hexagonal NiWN2 in P63/mmc
functional: r2SCAN meta-GGA
site magnetic moment (max.): 1.51 μB
saturation magnetic polarisation J_s: 0.00 T
spin polarization ratio at the Fermi energy (absolute value): 0.0 %
magnetic energy difference ΔE = E_other − E_FM (lowest-energy other order): -31.8 meV per magnetic atom

orthorhombic Cs2PdI3Cl in Amm2
functional: r²SCAN+rVV10
calculated E_gap: 1.3 eV